Compound  Space group  System  Functional  Remark  Result
gaseous PH2(hmds)  -  name: (bis(trimethylsilyl)amino)phosphine  B2GP-PLYP-D3(BJ)//ωB97X-D3(BJ)  not checked against measurements; the ion is at best metastable  EA (adiabatic, anion made up of loosely associated fragments) -0.39 eV; VDE of the anionic complex of weakly interacting fragments 2.11 eV
initially clean monoclinic WO₃(001) with 2.8 HCl per nm² adsorbed  -  1.08 nm² surface cell  r²SCAN+rVV10  -  vacuum-level shift ΔE_vac from the unmodified surface, with the slab-interior potential as reference 0.15 eV
bare monoclinic ZrO2(001)  -  ordered monolayer of the alcohol C8H18O (R-OH → RO* + H*, R = octyl, H* on a surface anion), 2.48 molecules per nm², 2 per cell  rev-vdW-DF2  this kind of calculation missed its lab check; such changes were mostly too negative; the surface may rebuild to a lower form  change in work function after coating, taken as the vacuum-level step with band bending neglected -0.97 eV
amorphous indium zinc oxide with an atomic In:Zn ratio of 1:2  -  Zn atom (bonded to 3 O and 1 H; to 4 O without the defect; 1.85 Å from the defect) at an O vacancy holding one H (charge -1; as H on metal; the missing O was bonded to 4 Zn; nearest metals Zn at 1.8 Å, Zn at 1.8 Å, Zn at 2.0 Å, Zn at 2.1 Å and Zn at 2.9 Å)  r2SCAN  such values missed their lab check; a learned potential made the glass; it may ionize in a larger cell; metals trap two of the electrons, and in HSE06 such forms are almost never as stable as charge +1  ⁶⁷Zn NMR quadrupolar coupling parameter C_Q 24.2 MHz; EFG asymmetry parameter η 0.37
zinc-blende GeSi  F-43m  Co on Si's site, ordered model, neutral, 1 unpaired electron  PBEsol (partly with r²SCAN force constants) + T-matrix and Boltzmann transport  the same calculation in r2SCAN missed its lab check; leaves out scattering by the defect's spin or reorientation; rough, as its electronic state depends on the k-points; the real, disordered material conducts heat much less well  defect concentration n_d that lowers κ_L by 10% at 300 K 8.4e+17 per cm³; defect concentration n_d that lowers κ_L by 50% at 300 K 2.2e+19 per cm³
c-boron nitride  -  Zn substituting for B, charge +1, spin 1, about C3v symmetry, nucleus: B with 4 N at 1.56 to 1.57 Å, 2.8 Å from the atom with the most spin, mean of 3 alike  r²SCAN on HSE06 geometries  in a test radical the isotropic part was over 25% off the all-electron value  isotropic ¹¹B hyperfine coupling constant -2.38 MHz; axial part b of the boron-11 hyperfine tensor (where A∥ = a + 2b) 0.22 MHz
ordered Hf₀.₅Zr₀.₅O₂  Pc, no. 7  complex of H at an interstitial site and a vacant O site, at an O site coordinated by 1 Hf and 2 Zr (mean distance 2.11 Å), magnetic moment 0 μB in charge state -1 and 1 μB in charge state -2, metastable configuration in charge state -1  HSE06  the host also self-traps holes; such energies were too low in their lab check  E_em for hole capture at q = -2 (vertical, if radiative) 4.07 eV
CoSi₂ thermal ALD with alternating Co₂(CO)₈ and SiH₃Cl pulses, Co₂(CO)₈ first, on Si-terminated CoSi₂(111)  -  doses: 10 Pa for 2 s then 100 Pa for 10 s, with 5 s purges  a mean-field microkinetic model on RPBE//rev-vdW-DF2 (worse than guessing on published processes)  this model missed its lab check; growth from the precursor alone may be false; the model has no sink for the precursor's carbon, so any that stays limits growth; some by-products' volatility is assumed; unlimited, CVD-like growth from an endless supply of gas, off the film's composition  net Co growth per cycle at 300 °C 1.5 atoms/nm²; net Si growth per cycle at 300 °C 0.15 atoms/nm²; net Co growth per cycle at 400 °C 15 atoms/nm²
CH3CH2SH on clean Au(111)  -  intact molecule, surface coverage 0.86 nm^-2  r²SCAN+rVV10  this method missed its lab check; the real surface's reconstruction is left out  adsorbate binding energy E_b (more negative = stronger binding) -0.90 eV
substrate-free film of 7 cation layers cut parallel to (0001) from a wurtzite-type AlN crystal (P63mc)  -  2×2 supercell, 3 × (OH⁻ on the +P face, H⁺ on the −P face), 1 Sc_Al per 33 Å² cell in the outermost −P cation layer  one-shot HSE06 on r²SCAN+rVV10 orbitals and geometries  the same calculation in r2SCAN+rVV10 missed its lab check  E_seg relative to the middle of the film (negative means favorable) 0.089 eV per Sc
bare m-HfO₂(001) surface  -  F atom (in F4Mo; bonded to Mo, and to Hf of the surface) of reacted MoF6 (split into F4Mo (on Hf and O) and 2 × F (on Hf)), adsorbed at a surface density of 0.95 × 10¹⁴ per cm²  r²SCAN+rVV10  the surface is metastable, as it has a lower form; other products may be lower  F–Mo bond length 1.99 Å; F(adsorbate)-Hf(surface) bond distance 2.19 Å; height relative to the topmost heavy atom of the surface before adsorption 1.0 Å
homogeneous gas-phase protolytic reaction between ZrCl₂I₂ and HI producing ZrClI₃ and HCl  -  -  transition-state theory with Eckart tunneling on r²SCAN-D4//ωB97X-D3(BJ)  the same calculation in ωB97M-V missed its lab check on rates  decadic logarithm of the reaction rate constant in cm³ per molecule per second at 100 °C in the high-pressure limit -17.3; decadic logarithm of the reaction rate constant in cm³ per molecule per second at 200 °C in the high-pressure limit -16.5; decadic logarithm of the reaction rate constant in cm³ per molecule per second at 300 °C in the high-pressure limit -15.9; decadic logarithm of the reaction rate constant in cm³ per molecule per second at 400 °C in the high-pressure limit -15.5
Si–Ge oxidation by ClO⁻(aq) in SiGe modeled as the SiH(GeH₃)(OH)-GeH₃ cluster  -  1 M etchant, 3 extra explicit solvent waters, competing path to the lowest found, oxidation in multiple steps  PBE0-D3(BJ)/SMD//B3LYP-D4  this method missed its lab check; only the oxidant's O transfer was searched, and its Cl transfer may be much faster; ωB97M-V's barriers for Ge and SiGe are far above those from measured etch rates  effective activation Gibbs energy at 25 °C (maximum rise above the lowest preceding minimum, reactants included) 39.6 kJ/mol
OH-terminated α-cristobalite SiO₂(101) with 4.9 single Si-OH groups per nm²  -  band of the Si-O stretch of O bonded to Si and Zr (one mode per cell) at the reacting site before the step Zr-O-H* + HfCl4 → Zr-O-HfCl3* + HCl (earlier: ZrCl4 binds at O-H and loses Cl as HCl, then H2O replaces the grafted group's Cl with OH, releasing HCl (three times)), cell area 1.6 nm²  PBEsol  not checked against measurements  out-of-plane IR intensity per cell 420 km/mol
bond-breaking step IrCl(CO)₃* → Ir(CO)₃* + chlorine adatom on iridium (111) with a preadsorbed CO density of 5.8 nm⁻²  -  surface cell area 1.03 nm²  rev-vdW-DF2  the layer rearranges into a higher form than its reference, and a lower one may exist  length of the breaking Ir-Cl bond in the transition state 3.02 Å; rigid-slab imaginary frequency at the first-order saddle point, given as a positive number 30 cm^-1; Q_ads^TS (Bader, net) -0.26 e; ZPE correction to the forward barrier 0.01 eV
AlN(0001) surface with three F atoms per four surface Al atoms  -  N atom (bonded to 2 C and Hf, and to Al of the surface; one of 2 alike) of intact adsorbed Hf(NMe2)4, adsorbed at a surface density of 1.00 × 10¹⁴ per cm²  r²SCAN ΔSCF on r²SCAN+rVV10 geometries  not checked against measurements; the slab has an unscreened polarization field; partly dissociated, with a bond stretched by over 18%; a bond of the surface opens  ΔE_B(N 1s) vs. N bonded to 2 C and 1 Hf in Hf(NMe2)4(g) 1.64 eV; initial-state N 1s CLS vs N bonded to 2 C and Hf in Hf(NMe2)4(g) 2.72 eV; core-hole screening contribution to the N 1s core-level shift with respect to N bound to 2 C and Hf in gas-phase TDMAH -1.08 eV
isolated Sb adatom on single-layer MoSe₂  -  -  HSE06+D3(BJ)//r²SCAN+rVV10  not checked against measurements  energy change on adsorbing an isolated atom on the surface (negative if bound) -0.517 eV
unfunctionalized TiN(100)  -  ordered monolayer of C6H6O (R-OH → RO* + ½ H2, R = phenyl), 3.74 × 10¹⁴ molecules/cm², 1 per cell  rev-vdW-DF2  not checked against measurements  energy change per molecule on reaction of the gas with the uncoated surface (negative if energy is released) -1.61 eV; monolayer formation energy per unit area from the uncoated surface and the gas (negative if favourable) -6.0 eV/nm²; φ (uncoated substrate) 3.20 eV
4H-SiC  P63mc  vacancy of Si next to interstitial O, on the hexagonal site of Si, net spin 0 μB at charge 0 and 1 μB at charge -1  DD-r²SCAN  the same atoms are lower as another defect; the spin is unsure; may be a broken-symmetry spin state; such values missed their lab check  emission FWHM at 0 K for electron capture in charge state 0 0.28 eV; 0 K emission peak width (FWHM) for capture of a VBM hole by the -1 charge state 0.41 eV
amorphous indium zinc oxide with an atomic In:Zn ratio of 1:5  -  O atom (neighbours Zn at 1.98 Å (which has 4 O), Zn at 2.01 Å (4 O), Zn at 2.02 Å (4 O), Zn at 2.14 Å (4 O), Zn at 2.24 Å (4 O); 2.37 Å from the defect) at an O vacancy (charge +2; the missing O was bonded to 4 Zn; nearest metals Zn at 1.7 Å, Zn at 2.4 Å, Zn at 2.7 Å, Zn at 2.9 Å and In at 3.1 Å), broadening of 1 eV, energy axis shifted so the ZnO peak matches experiment  LAK with a full core hole on r²SCAN geometries  not checked against measurements; a learned potential made the glass; includes a lasting rearrangement of the glass  O K-edge σ_abs at peak 1 of 2 1.20 Mb; O K-edge absorption cross section at the 2nd of 2 peaks 0.45 Mb
the aqueous cleavage of the Si-H bond of SiH2(NH2)-H (a cluster model of hydrogen-rich nitride or polysilazane) by HF2⁻  -  3 further explicit waters, etchant at 1 mol/L, associative path  ωB97M-V/C-PCM//B3LYP-D4  this method missed its lab check; the change with temperature is unreliable; probably overstates the barrier, as another protonated group would leave first  per-bond log10 TST rate (rate in s⁻¹) for 1 M etchant at T = 80 °C 3.1
gaseous Ti(NHtBu)(OMe)3  -  name: (tert-butylamido)trimethoxotitanium  ωB97M-V//ωB97X-D3(BJ)  -  N 2p component of the MO emptied upon vertical ionization 70 %; C 2p component of the MO emptied upon vertical ionization 9 %; Ti 3d component of the MO emptied upon vertical ionization 8 %; O 2p component of the MO emptied upon vertical ionization 7 %; RMS radius of the orbital vacated by vertical ionization 1.6 Å
amorphous phase of In-Ga-Zn-O with 3:1:1 cation stoichiometry  -  In atom (neighbours O at 2.06, 2.10, 2.14, 2.24 and 2.27 Å; nearest metal Zn at 3.22 Å; 2.65 Å from the defect) at interstitial H (charge +1; as a hydroxyl; nearest metals In at 2.5 Å, Ga at 2.6 Å, In at 2.7 Å, In at 2.7 Å and In at 2.7 Å)  r²SCAN ΔSCF  not checked against measurements; a learned potential made the glass; without the cell's charged background, about 0.2 eV higher per unit of positive charge  In 3d core-level binding energy shift relative to the In average in the defect-free film 0.47 eV
reactant complex of the gas-phase ligand exchange SiH2(CH3)(N(CH3)2) + AlH3 → SiH3N(CH3)2 + AlH2(CH3)  -  singlet state  ωB97X-D3(BJ)  -  S_rel (298 K, 1 bar, separated reactants as zero) -160.0 J/(mol K); length of the additional N-Al bond between the two reactants 2.04 Å; bond order (Mayer) of the additional N···Al bonding interaction between the reactants 0.50; q_Hirshfeld (first reactant fragment) 0.31 e
the reaction AlH(CH3)2* → AlH(CH3)* + CH3* on Al-terminated γ-TiAl(110) precovered with 4.4 N(CH3)2 per nm²  -  1.37 nm² cell  RPBE//rev-vdW-DF2  the layer rearranges into a higher form than its reference, and a lower one may exist; an adsorbed state may be short-lived; only an estimate, as no saddle converged; further bonds break past the saddle; the reactant is unbound in this method, so this means little  reaction barrier measured from the adsorbed reactant 0.56 eV
bare Cu(111)  -  surface Cu atom (bonded to H and 9 Cu, and to Si of the adsorbate; 0.1 Å above the adsorbate-free surface's top heavy atom; one of 2 alike) beside intact adsorbed (di-sec-butylamino)silane, coverage 1.14 per nm²  RPBE ΔSCF on r²SCAN+rVV10 geometries  its lab check passed, but had no case like this  Cu 2p3/2 core-level binding energy (CLBE, Fermi-level reference, aligned to one measured peak) 933.32 eV; Cu 2p3/2 CLS relative to the substrate component 0.51 eV
BP (boron monophosphide)  F4̄3m, no. 216  Ga substituting for B at the (111) coherent twin boundary, rotation twin, q = 0, ΔE = E(defect at twin) − E(defect in bulk)  HSE06 on r²SCAN geometries (VASP)  not checked against measurements  relative defect energy ΔE at a hexagonal (h) site 1.0 Å from the fault mid-plane towards the anion-polar face -0.117 eV; segregation energy in a cubic-stacked layer 1.6 Å from the fault centre towards the cation face -0.070 eV
β-trisilicon tetranitride  -  complex of H at an interstitial site and O substituting for N, N site surrounded by 3 Si atoms averaging 1.74 Å away, m_tot(q = -2) = 0 μB, m_tot(q = -3) = 1 μB, q = -2 not in its ground-state configuration  DD-r²SCAN + one-dimensional multiphonon theory with HSE06 coupling  it has rearranged away from the named sites; one charge is never the lowest (negative U); the pair isn't bound at some charges; the repulsion is overstated; such values missed their lab check badly, and real capture can be far faster  direct multiphonon electron capture cross-section at 300 K, charge state -2 3.2e-21 cm²
Al(CH₃)₂Cl adsorbed on the N(CH₃)₂-precovered Al-terminated Al₃Ti(110) surface (3.6 N(CH₃)₂/nm²)  -  surface cell area 1.4 nm²  r²SCAN+rVV10//rev-vdW-DF2  the same calculation in rev-vdW-DF2 missed its lab check on clean surfaces; an adsorbed state may be short-lived  adsorption energy ΔE_ads (exothermic negative) -0.59 eV
gas-phase ligand exchange between MoH₂Cl₃ and BH₃ to form MoH₃Cl₂ and BH₂Cl  -  -  collision-limit rate theory on CCSD(T)//ωB97X-D3(BJ)  not checked against measurements; no saddle was found, and the real rate may be far lower; the pair may lose H2 instead  log10 of an upper limit on the rate constant (cm³ molecule⁻¹ s⁻¹) at 100 °C in the high-pressure limit -9.8; log10 of an upper limit on the rate constant (cm³ molecule⁻¹ s⁻¹) at 200 °C in the high-pressure limit -9.7; log10 of an upper limit on the rate constant (cm³ molecule⁻¹ s⁻¹) at 300 °C in the high-pressure limit -9.6; log10 of an upper limit on the rate constant (cm³ molecule⁻¹ s⁻¹) at 400 °C in the high-pressure limit -9.5
amorphous Ga-Zn oxide (Ga:Zn = 5:1)  -  O atom (bonded to 2 Ga and 1 Zn at 1.81 to 1.95 Å), defect-free, quenched sample 7  LAK on r²SCAN geometries  such values missed their lab check; a learned potential made the glass  ¹⁷O quadrupole coupling constant (C_Q) 6.03 MHz
cubic scandium(III) oxide  Ia3̄, no. 206  complex of a vacant O site and Mg substituting for Sc, most favourable atomic arrangement for each defect charge  HSE06  the supercell may bias an open shell's anisotropy; not checked against measurements  CTL (0/-1) referenced to the valence band edge, cell volume changed hydrostatically by -1.5% 4.669 eV; CTL (0/-1) referenced to the valence band edge, cell volume changed hydrostatically by +1.5% 4.642 eV; charge transition level ε(0/-1) relative to the VBM at -2% biaxial strain in the (001) plane, most favorable defect orientation 4.603 eV; charge transition level ε(0/-1) relative to the VBM at +2% biaxial strain in the (001) plane, most favorable defect orientation 4.544 eV; defect level E(0/-1) − E_v in the most stable orientation, uniaxially stressed along [110] to -1% strain 4.650 eV; defect level E(0/-1) − E_v in the most stable orientation, uniaxially stressed along [110] to +1% strain 4.641 eV